DFT results

Within r2SCAN+rVV10, half-Heusler ThPtSn is found to have a calculated density of 11.67 g cm⁻³, an E_hull (compound itself excluded from the hull) of -90 meV/atom and an E_coh of 6.47 eV per atom.

Within r2SCAN+U, Mg2 Ni1 O6 Rh1 (space group R3, no. 146) is found to have a calculated density of 5.07 g cm⁻³, an E_hull (compound itself excluded from the hull) of 86 meV/atom and an electronic density of states at the Fermi level N(E_F) of 0.06 per eV per atom.

Within DFT (r2SCAN), Cs1 Eu1 F3 (space group Pnma, no. 62) is found to have a calculated density of 5.26 g cm⁻³, an E_hull (compound itself excluded from the hull) of 15 meV/atom, an E_coh of 4.68 eV per atom and an electronic density of states at the Fermi level N(E_F) of 0.07 per eV per atom.

Li1 N4 Re2 (space group Pnnm, no. 58) was studied in DFT (r2SCAN), where its calculated density equals 9.72 g cm⁻³, its E_hull (compound itself excluded from the hull) equals 171 meV/atom, its E_coh equals 5.35 eV per atom and its electronic density of states at the Fermi level N(E_F) equals 0.26 per eV per atom.